monoclinic HfO2 (space group P21/c), C on O's site, threefold O site, charge +4, C relaxed off the site, like an interstitial beside a vacancy; r²SCAN; shortest C–O distance among the neighbors of C and of its initial site 1.31 Å; longitudinal spring constant between carbon and its nearest oxygen atom among the neighbors of its relaxed and initial positions 32.4 eV/Å²; interatomic distance from C to its 2nd nearest O among the neighbours of C and of its original site 1.32 Å; C–O stretching force constant for the 2nd nearest O atom among the neighbors of C and of its initial site 29.0 eV/Å²; d(C–O) for the 3rd closest O neighboring C or its starting site 2.33 Å; longitudinal spring constant between carbon and its 3rd nearest oxygen atom among the neighbors of its relaxed and initial positions -0.2 eV/Å²